First-principles data

Within PBE0-D3(BJ) on r²SCAN+rVV10 geometries, the reaction Si-O + HBr → Si-Br + H-O of one molecule with one Si-O bond in vitreous Si₄O₅N₂ (for cleavage of one 1.64 Å bond chosen for its low transition- and final-state energies, with attack on Si bound to 3 O and 1 N, the leaving O bridging 2 Si at 94°) (remark: a learned potential made the glass) is found to have a calculated Γ-point band gap of the cell before the molecule is introduced of 5.80 eV, a calculated HOMO–LUMO gap of the reactant-complex cell at Γ of 5.81 eV, a calculated supercell bandgap at the Γ point in the transition state of 5.27 eV and a calculated HOMO–LUMO gap of the product cell at Γ of 5.78 eV.
The reaction Hf-O + NH3 → Hf-NH2 + H-O of one molecule with one Hf-O bond in vitreous Hf₂Si₂O₅N₂ (at one 1.89 Å bond picked as typical, with the attacked Hf bonded to 3 O and 2 N, and the leaving O to 1 Si and 1 Hf at an angle of 157° to the bond) was studied in PBE0-D3(BJ) on r²SCAN+rVV10 geometries (remark: a learned potential made the glass), where its calculated Γ-point band gap of the cell before the molecule is introduced equals 4.96 eV and its calculated HOMO–LUMO gap of the reactant-complex cell at Γ equals 4.99 eV.
The reaction Si-O + HF → Si-F + H-O of one molecule with one Si-O bond in vitreous La₂Si₂O₇ (breaking one 1.64 Å bond picked to give a low-energy product, where the target Si has 4 bonds to O and the outgoing O has 1 to Si and 2 to La, the breaking one meeting the others at 96° and 108°) was studied in PBE0-D3(BJ) on r²SCAN+rVV10 geometries (remark: a learned potential made the glass), where its calculated Γ-point band gap of the cell before the molecule is introduced equals 6.59 eV, its calculated HOMO–LUMO gap of the reactant-complex cell at Γ equals 6.63 eV and its calculated HOMO–LUMO gap of the product cell at Γ equals 6.59 eV.